* Ni2AgCu (Fm-3m): PBE mean Fermi velocity 1.852 10⁵ m/s, largest spin moment on one atom 0.198 μB
* alpha-MgCl2, +1.2% biaxial strain in the (0001) plane: MACE-MPA-0+D3(BJ) (machine-learned potential) (remark: without LO-TO splitting) top optical phonon 316 cm-1
* Li2CuN (P3m1): PBEsol density of states within about 0.2 eV of the Fermi level 0.102 states/eV per atom
* HfVTi2Si4 (Pmm2): r2SCAN density 5.989 g/cm³, mean distance to the nearest neighbour 2.558 Å, lattice constant a 3.569 Å, lattice constant b 7.408 Å, lattice constant c 4.589 Å, mean distance from the V site to its 12 nearest neighbours 2.827 Å
* WC-type TaN: SCAN density of states within about 0.2 eV of the Fermi level 0.030 states/eV per atom
* Hf2Au3Ga3 (Amm2): PBEsol lattice constant a 4.629 Å, lattice constant b 5.937 Å, lattice constant c 9.987 Å, density 14.00 g/cm³, mean distance to the nearest neighbour 2.810 Å, shortest distance from Ga to its first shell of neighbours 2.803 Å
* Sr2Mg2NiF10 (C2/m): r2SCAN calculated gap between filled and empty bands at the mesh's k-points, which can be wider than the band gap (0 if under 0.1 eV) 3.47 eV
* Cs2NaInCl6 (P4/mmm), at 8 GPa: r2SCAN lattice constant a 6.958 Å, lattice constant c 5.009 Å, density 4.220 g/cm³, mean distance to the nearest neighbour 2.651 Å, mean distance from the In site to its 6 nearest neighbours 2.440 Å
* In5ScN6 (P31m): LDA volume 14.8 Å³/atom
* Cd2BiCl (R3m): PBEsol density 5.722 g/cm³, mean distance to the nearest neighbour 2.793 Å, lattice constant a 4.797 Å, lattice constant c 20.50 Å, mean distance from the Bi site to its 4 nearest neighbours 2.793 Å
* ordered WS1.5Se0.5, free-standing 2D crystal, +4% uniaxial strain along a shortest lattice vector, other dimensions held: HSE06 calculated smallest direct gap 2.005 eV
* ordered ZnSe0.5Te0.5 (P3m1): Stillinger-Weber (force field) (remark: without LO-TO splitting) top optical phonon 314 cm-1